ZrO2:Mg (Pca2₁, 3.12% cation-site substitution, 1.56% of O sites vacant for charge balance), (001) epitaxial film, biaxial strain of +3%, alloy modelled by one Zr31MgO63 SQS, spatially uniform switching where the spacer layers turn polar and the polar layers turn into spacers
functional: HSE06 on r²SCAN+rVV10 geometries
remark: not checked against measurements; the path passes a structure below both polar states; may be too low, as this method's own top may lie elsewhere
transition-state energy for polarization switching, relative to the initial polar state: 3.5 meV per formula unit